DFT results

sodium zinc phosphide (NaZnP) (P4/nmm, tetragonal), V_P center
functional: r2SCAN with HSE06 band edges
remark: further charges may be stable
number of unpaired electrons in the +1 charge state: 0.00
number of unpaired electrons in the 0 charge state: 1
number of unpaired electrons in the -1 charge state: 0.00

Cd(HF)(AsF6)2 (P21/c, monoclinic), H_i center
functional: DFT-HSE06
(+1/−1) thermodynamic transition level above the valence band edge: 4.79 eV
(+1/−1) thermodynamic transition level below the conduction band edge: 2.20 eV